First-principles data

[PBEsol+U] SrTiO3 (R-3), (10-11) surface, 4.4 Å film (remark: doubtful: it includes the strain energy of another functional's geometry): surface energy = 0.88 J/m²
[r2SCAN meta-GGA] Zn2ScLa (#123), (110)-oriented surface, film thickness 7.3 Å: surface energy = 1.02 J/m²
[DFT (PBEsol)] YPd4Sb2 (P42/mnm), (001) surface, 4.3 Å film: surface energy = 1.22 J/m²
[r2SCAN meta-GGA] Sr2AlGeAs (P21/m), (010) surface, 12.8 Å film: surface energy = 0.85 J/m²
[r2SCAN meta-GGA] YWN3 (Cmcm), (001) surface, 12.0 Å film: surface energy = 1.25 J/m²
[DFT (PBEsol)] Fr5Br4I (#71), (100)-oriented surface, film thickness 10.5 Å: surface energy = 0.16 J/m²
[TM] rutile MgF2 (#136), (001)-oriented surface, film thickness 13.8 Å (remark: doubtful: it includes the strain energy of another functional's geometry): surface energy = 1.23 J/m²
[DFT-LDA] SrMgGe (Pnma), (100) surface, 15.5 Å film (remark: doubtful: it includes the strain energy of another functional's geometry): surface energy = 1.14 J/m²